Q: What does PBEsol on r2SCAN geometries give for the inclusion of four cubically stacked layers on (0001) in Ge in P63/mmc (both faces together) (remark: not checked against measurements)?
A: The fault energy is -150 mJ/m².

Task: estimate the optB88-vdW//rev-vdW-DF2 result for SiCl$_3$OCH$_3$(ads) → CH$_3$O(ads) + SiCl$_3$(ads) on NbSi$_2$(10$\bar{1}$2) with Si termination (remark: the same calculation in rev-vdW-DF2 missed its lab check; DFT didn't follow the whole path).
Answer: activation barrier from the adsorbed reactant 0.47 eV and energy of the transition state relative to the gas-phase reactant -0.16 eV

Task: estimate the PBEsol + Landauer transport result for the Σ11 (554)/(-1-18)[1-10] asymmetric tilt grain boundary in fcc Al (remark: the same calculation in r2SCAN missed its lab check).
Answer: specific resistance 0.341 fΩ m², mean electron reflection probability (incident from the (554) grain) 32.5 %, mean electron reflection probability (incident from the (-1-18) grain) 35.2 % and Landauer conductance per area 0.9935 ×10¹⁵ S/m²

Task: estimate the rev-vdW-DF2 result for MoOCl$_4$* → MoOCl$_3$* + Cl* on the Si-terminated Mo$_5$Si$_3$(110) surface (remark: this method missed its lab check; it probably has a faster way to split).
Answer: activation barrier from the adsorbed reactant 0.10 eV and energy of the transition state relative to the gas-phase reactant -3.37 eV